Computed values

We ran B2GP-PLYP-D3(BJ)//ωB97X-D3(BJ) on the gas-phase dissociative ionization e⁻ + BBr3(py) → BBr2(py)⁺ + Br + 2 e⁻ (py: pyridine) (remark: not checked against measurements) and found that its thermochemical threshold at 0 K is 8.99 eV.

We ran r2SCAN-D4//ωB97X-D3(BJ) on the gas-phase dissociative ionization e⁻ + Cu(OiPr) → Cu⁺ + OiPr + 2 e⁻ (remark: not checked against measurements) and found that its thermochemical threshold at 0 K is 10.92 eV.

When dissociative electron capture by gaseous NiCl₂(C₂H₄) to give NiCl(C₂H₄)⁻ and atomic chlorine is calculated with ωB97M-V//ωB97X-D3(BJ) (remark: not checked against measurements; unsure, as CCSD(T) disagrees; the double hybrid and the other functionals disagree), the thermochemical threshold at 0 K is 1.37 eV.

When the reaction CF₃CHF(g) + e⁻ → C₂HF₃⁺(g) + F(g) + 2e⁻ (parent molecule: 1,2,2,2-tetrafluoroethyl radical) is calculated with ωB97M-V//ωB97X-D3(BJ) (remark: not checked against measurements), the thermochemical threshold at 0 K is 12.71 eV.

We ran B2GP-PLYP-D3(BJ)//ωB97X-D3(BJ) on the gas-phase dissociative ionization e⁻ + HfEt → Hf⁺ + C2H5 + 2 e⁻ (remark: not checked against measurements; an atom's spin-orbit lowering may be too small) and found that its thermochemical threshold at 0 K is 9.22 eV.

We ran PBE0-D3(BJ)//ωB97X-D3(BJ) on dissociative electron capture by gaseous MnOBr₂ to give MnOBr + Br⁻ (remark: not checked against measurements) and found that its thermochemical threshold at 0 K is -0.99 eV.

We ran ωB97M-V//ωB97X-D3(BJ) on dissociative electron capture by gaseous BCl(AsH₃) to give B(AsH₃) + Cl⁻ (remark: not checked against measurements; the neutral has a lower form) and found that its thermochemical threshold at 0 K is 1.59 eV.

We ran ωB97M-V//ωB97X-D3(BJ) on the gas-phase dissociative ionization e⁻ + LaMeCl2 → LaMeCl + Cl⁺ + 2 e⁻ (remark: not checked against measurements) and found that its thermochemical threshold at 0 K is 18.37 eV.

We ran B2GP-PLYP-D3(BJ)//ωB97X-D3(BJ) on the polar dissociation of an isolated CClBr₂I molecule to CClBr₂⁺ and I⁻ by electron impact (remark: not checked against measurements) and found that its thermochemical threshold at 0 K is 6.57 eV.

When the gas-phase dissociative ionization e⁻ + Rh(Me-amd)(CO)2 → Rh(Me-amd)(CO) + CO⁺ + 2 e⁻ (Me-amd: N,N'-dimethylacetamidinato) is calculated with ωB97M-V//ωB97X-D3(BJ) (remark: not checked against measurements), the thermochemical threshold at 0 K is 16.22 eV.

We ran B2GP-PLYP-D3(BJ)//ωB97X-D3(BJ) on dissociative electron capture by gaseous CF₂ to give CF + F⁻ (remark: not checked against measurements) and found that its thermochemical threshold at 0 K is 1.84 eV.

When the gas-phase dissociative electron attachment e⁻ + GeH2(NMe2)2 → GeH(NMe2)2⁻ + H is calculated with r2SCAN-D4//ωB97X-D3(BJ) (remark: not checked against measurements), the thermochemical threshold at 0 K is 1.68 eV.